Simulation summary

[AM05] α-aluminum: computed band gap = 0.00 eV; vs expt.: band gap 0 eV (a metal, no gap)
[PBE] Mo2AsB (space group #187), at the lattice parameters of Mo2AsP: computed band gap = 0.00 eV